First-principles data

Al21C2N [P321, #150], no spin | r²SCAN | ρ_calc 2.78 g cm⁻³ | energy of cohesion 4.08 eV atom⁻¹ | DOS(E_F) 0.283 per eV per atom
AgFe2CrOF8 [Pnma, #62] | r2SCAN+U | theoretical min. direct gap 1.91 eV
CuMn4GaSe8 [F-43m, #216] | r²SCAN | K_0 70 GPa
Au2AgGa [I-4, #82] | r²SCAN | average volume per atom 17.6 Å³ per atom